[GGA-PBE] rubidium tetrachloropalladate (Rb2PdCl4) [P4/mmm], biaxially strained by +0.8% in the (001) plane: lattice strain perpendicular to the (001) planes = -0.538 %
[CHGNet 0.3.0 (machine-learned potential)] Ta2NbSi6 [C222], biaxially strained by +1.5% in the (001) plane: volume per atom = 15.0 Å³ per atom
[PBE+D3(BJ)] Ba3PBi [P-6m2]: volume per atom = 48.4 Å³ per atom
[WC] MnFeCo [I4mm], +2% strain applied along the [100] axis: magnetic moment = 2.00 Bohr magnetons per atom